Calculated properties

MS0 predicts that the (0 0 1) face of monoclinic CaGeO₃ (calcium metagermanate) [C2/c, monoclinic] (thickness t = 8.0 Å) has an E_vac − E_CBM of 3.27 eV.